Computed values

At the SOGGA level, HfMgPdZr (space group No. 99) shows an average DOS within approximately ±0.4 eV of the Fermi level of 0.582 states/eV per atom.
At the DFT-PBEsol level, N$_{3}$Ti$_{4}$ (space group No. 166) shows an average DOS within approximately ±0.2 eV of the Fermi level of 0.582 states/eV per atom.
At the HLE17 level, CrInO$_{2}$ (space group No. 166) (remark: doubtful) shows a near-E$_{F}$ spin polarization of 20.46 %.
At the DFT (LDA) level, Ba6PtAg (space group Amm2) (remark: doubtful: it relaxed to a cell whose proportions differ from the given one's by over 8%) shows a mean atomic volume of 39 Å³ per atom.
At the DFT (r2SCAN) level, Ge$_{2}$Mo$_{5}$Zr (space group No. 115) shows an E$_{f}$ of -0.2 eV per atom.
According to DFT (r2SCAN), KNa$_{2}$O$_{4}$Sb (space group No. 121) (at the lattice parameters of RbNa$_{2}$SbO$_{4}$) has an average nearest-neighbour interatomic distance of 2.121 Å and an average distance from the K site to its 8 nearest neighbors of 3.014 Å.
According to DFT (r2SCAN), silica (space group No. 9) (biaxially strained by +1.6% in the (010) plane) has a lowest optical-branch frequency at the BZ center (negative for an imaginary mode) of 35.37 cm⁻¹, a ⟨ε$_{∞}$⟩ of 2.107 and a direction-averaged n(0) of 1.452. Experiment gives unstrained SiO2 (tridymite, Cc) a refractive index of 1.47 (at 589 nm, average over directions). Experiment gives unstrained SiO2 (α-quartz, P3121) an electronic permittivity of 2.4.
At the DFT-PBEsol level, Al$_{2}$Ga$_{2}$In$_{3}$P$_{7}$ (space group No. 119) (remark: doubtful) shows a static relative permittivity of 13.
According to DD-r2SCANH+SOC, AlCa$_{2}$NbO$_{6}$ (space group No. 87) (at the lattice parameters of Sr$_{2}$AlNbO$_{6}$) has a calculated minimum direct energy gap of 5.726 eV.
At the MACE-MPA-0 (machine-learned potential) level, BeCd3STe3 (space group P3m1) shows an E$_{f}$ of -0.3 eV per atom.
At the PET-OMat-S (machine-learned potential) level, AgInSc$_{2}$ (space group No. 123) shows a G$_{H}$ of 29.90 GPa, a Hill-averaged Young's modulus of 78.82 GPa, a c$_{11}$ of 129.0 GPa, a c$_{12}$ of 20.44 GPa, a c$_{13}$ of 66.61 GPa and a c$_{33}$ of 84.43 GPa.
According to DFT (r2SCAN), LuZnPO (space group R-3m) (-0.8% uniaxial strain along [1-100]) has a mean atomic volume of 16 Å³ per atom.
According to MACE-MPA-0 (machine-learned potential), AuZn4 (space group I4/mmm) has a G$_{H}$ of 15.76 GPa, a Hill-averaged Young's modulus of 44.37 GPa, a Poisson's ratio from the Hill-averaged bulk and shear moduli of 0.408, a polycrystalline longitudinal sound velocity of 3.233 km/s, a transverse acoustic velocity v$_{T}$ in polycrystalline form of 1.276 km/s and a Debye temperature derived from elastic moduli of 171.8 K.
According to DFT (r2SCAN), Na$_{2}$S$_{4}$SnZr (space group No. 10) has a highest zone-center phonon frequency of the computed cell of 301.0 cm⁻¹.
According to PET-OMat-S (machine-learned potential), Sc2InN3 (space group P-3m1) (-0.5% uniaxial strain along [0001]) has a lattice thermal conductivity at room temperature, averaged over x, y and z of 10.29 W/m·K, a κ$_{L}$ perpendicular to c at room temperature of 11.52 W/m·K, a κ$_{L}$,c(300 K) of 7.827 W/m·K and an average lattice thermal conductivity of the isotopically pure crystal at room temperature of 10.29 W/m·K.
According to HSEsol, Al$_{3}$Ru$_{4}$Ti (space group No. 139) has a calculated bandgap of 0.0 eV.
According to DFT-PBEsol, LuO$_{4}$W (space group No. 13) has a lowest optical-branch frequency at the BZ center (negative for an imaginary mode) of 78.20 cm⁻¹.
At the DFT (LDA) level, iron mononitride (space group No. 139) shows an average DOS within approximately ±0.4 eV of the Fermi level of 1.246 states/eV per atom and a maximum spin magnetic moment on a single atom of 1.490 μB.
According to rVV10, ZrWPtS6 (space group P3m1) has a mean atomic volume of 20 Å³ per atom.
According to PET-MAD-S 1.6 (machine-learned potential), Ag$_{2}$RuW (space group No. 63) has an E$_{f}$ of 0.5 eV per atom.
At the DFT (LDA) level, Au$_{2}$CuSn (space group No. 160) shows a calculated bandgap of 0.0 eV.
At the DFT-PBEsol level, AlLa$_{2}$LuO$_{6}$ (space group No. 148) shows a G$_{H}$ of 35.90 GPa, a Hill-averaged Young's modulus of 100.4 GPa, a c$_{11}$ of 278.4 GPa, a c$_{12}$ of 133.9 GPa and a c$_{13}$ of 99.51 GPa.
At the DFT-PBEsol level, CdInKMgS$_{2}$Se$_{2}$ (space group No. 5) shows a mean atomic volume of 28 Å³ per atom.
At the hybrid DFT (HSE06) level, HfZr2Au (space group P4/mmm) shows a lowest optical-branch frequency at the BZ center (negative for an imaginary mode) of 73.76 cm⁻¹.